DFT results

Sc<sub>5</sub>Mg<sub>2</sub>Pd<sub>2</sub>Pt in P4/mbm / r2SCAN meta-GGA / shortest Sc–Pd bond length: 2.68 Å / shortest Sc–Pt bond length: 2.82 Å / shortest Mg–Pd bond length: 3.03 Å
LaZn<sub>4</sub> in I4/mmm / r2SCAN meta-GGA / Zn–Zn nearest-neighbor distance: 2.46 Å / shortest La–Zn bond length: 3.32 Å
CuAl<sub>2</sub>S<sub>4</sub> in Fd-3m / r2SCAN meta-GGA / shortest Cu–S bond length: 2.27 Å / shortest Al–S bond length: 2.41 Å
IrGe<sub>13</sub>Si<sub>17</sub>P in Pm / r2SCAN meta-GGA / shortest Si–P bond length: 2.28 Å / shortest Ir–Si bond length: 2.29 Å / Si–Si nearest-neighbor distance: 2.34 Å / shortest Ge–Si bond length: 2.39 Å
Sr<sub>2</sub>YSbO<sub>6</sub> in R-3 / r2SCAN meta-GGA / shortest Sb–O bond length: 1.99 Å / shortest Y–O bond length: 2.22 Å / shortest Sr–O bond length: 2.54 Å
Nb<sub>2</sub>Te<sub>3</sub>Se in P-6m2 / r²SCAN+rVV10 / shortest Nb–Se bond length: 2.65 Å / shortest Nb–Te bond length: 2.80 Å
YTi4Rh5 in P4/mmm / r2SCAN meta-GGA / shortest Ti–Rh bond length: 2.58 Å / shortest Y–Rh bond length: 3.10 Å
C<sub>13</sub>H<sub>13</sub>N in P2<sub>1</sub> / r²SCAN+rVV10 / shortest C–H bond length: 1.08 Å / shortest C–N bond length: 1.32 Å / C–C nearest-neighbor distance: 1.37 Å
La<sub>4</sub>MgSn<sub>12</sub> in Im-3m / r2SCAN meta-GGA / shortest Mg–Sn bond length: 2.86 Å / Sn–Sn nearest-neighbor distance: 3.18 Å / shortest La–Sn bond length: 3.46 Å
V<sub>5</sub>W<sub>2</sub>Cr in I4/mmm / r2SCAN meta-GGA / shortest V–Cr bond length: 2.61 Å / V–V nearest-neighbor distance: 2.61 Å / shortest V–W bond length: 2.61 Å
Cs3Ca2CdBr9 in P-3m1 / r²SCAN+rVV10 / shortest Cd–Br bond length: 2.75 Å / shortest Ca–Br bond length: 2.82 Å / shortest Cs–Br bond length: 3.95 Å
C<sub>16</sub>H<sub>16</sub> in P-4n2 / r²SCAN+rVV10 / shortest C–H bond length: 1.09 Å / C–C nearest-neighbor distance: 1.39 Å
Ca<sub>2</sub>ScCrO<sub>6</sub> in P2<sub>1</sub>/c / r²SCAN+U / shortest Cr–O bond length: 1.82 Å / shortest Sc–O bond length: 2.06 Å / shortest Ca–O bond length: 2.33 Å
Li<sub>2</sub>UNp<sub>2</sub>S<sub>6</sub> in C2/m / r2SCAN meta-GGA / shortest U–S bond length: 2.68 Å / shortest Li–S bond length: 2.74 Å / shortest Np–S bond length: 2.76 Å
Re2P5 in P-1 / r2SCAN meta-GGA / P–P nearest-neighbor distance: 2.10 Å / shortest Re–P bond length: 2.27 Å
C<sub>20</sub>H<sub>10</sub>N<sub>4</sub>O<sub>4</sub> in Cmce / r²SCAN+rVV10 / shortest C–H bond length: 1.08 Å / shortest C–O bond length: 1.21 Å / shortest C–N bond length: 1.34 Å / C–C nearest-neighbor distance: 1.39 Å
BaAg<sub>6</sub>P<sub>2</sub> in P4/mmm / r2SCAN meta-GGA / shortest Ag–P bond length: 2.55 Å / Ag–Ag nearest-neighbor distance: 2.89 Å / shortest Ba–P bond length: 3.46 Å
TiMn<sub>2</sub>Pt<sub>8</sub> in C2/m / r2SCAN meta-GGA / shortest Mn–Pt bond length: 2.69 Å / shortest Ti–Pt bond length: 2.72 Å / Pt–Pt nearest-neighbor distance: 2.74 Å
CuCrF<sub>5</sub> in C2/m / r²SCAN+U / shortest Cu–F bond length: 1.87 Å / shortest Cr–F bond length: 1.89 Å
Zr2TaTe6 in C2/m / r²SCAN+rVV10 / shortest Ta–Te bond length: 2.81 Å / shortest Zr–Te bond length: 2.89 Å
Ti<sub>7</sub>Te<sub>12</sub> in P-1 / r²SCAN+rVV10 / shortest Ti–Te bond length: 2.73 Å
YRhIrGe<sub>2</sub> in I-4m2 / r2SCAN meta-GGA / shortest Ir–Ge bond length: 2.45 Å / shortest Rh–Ge bond length: 2.45 Å / shortest Y–Ge bond length: 3.17 Å
CaY<sub>8</sub> in I4/mmm / r2SCAN meta-GGA / Y–Y nearest-neighbor distance: 3.51 Å / shortest Ca–Y bond length: 3.72 Å
Ca2IrInN in P4/mmm / r2SCAN meta-GGA / shortest Ir–N bond length: 1.90 Å / shortest Ca–N bond length: 2.56 Å / shortest Ca–In bond length: 3.19 Å
Ba4As2S in I-42d / r²SCAN+rVV10 / shortest Ba–As bond length: 3.22 Å / shortest Ba–S bond length: 3.23 Å
CsRbGa<sub>2</sub>I<sub>8</sub> in R-3 / r²SCAN+rVV10 / shortest Ga–I bond length: 2.55 Å / shortest Rb–I bond length: 3.65 Å / shortest Cs–I bond length: 4.00 Å
Ce<sub>3</sub>Rh<sub>2</sub>Ge<sub>2</sub> in Pbcm / r2SCAN meta-GGA / shortest Rh–Ge bond length: 2.56 Å / shortest Ce–Rh bond length: 2.82 Å / shortest Ce–Ge bond length: 3.05 Å
Nb14MoAl in P4/mmm / r2SCAN meta-GGA / shortest Nb–Mo bond length: 2.81 Å / Nb–Nb nearest-neighbor distance: 2.82 Å / shortest Nb–Al bond length: 2.87 Å
CaSn<sub>3</sub>Te<sub>4</sub> in I4/mmm / r²SCAN+rVV10 / shortest Ca–Te bond length: 3.17 Å / shortest Sn–Te bond length: 3.17 Å
KOsBr<sub>6</sub> in C2/c / r²SCAN+rVV10 / shortest Os–Br bond length: 2.46 Å / shortest K–Br bond length: 3.32 Å
KIn₂AlCl₆ in P-3m1 / r²SCAN+rVV10 / shortest Al–Cl bond length: 2.34 Å / shortest In–Cl bond length: 3.03 Å / shortest K–Cl bond length: 3.10 Å
Pd2RhTe6 in C2/m / r²SCAN+rVV10 / shortest Rh–Te bond length: 2.66 Å / shortest Pd–Te bond length: 2.69 Å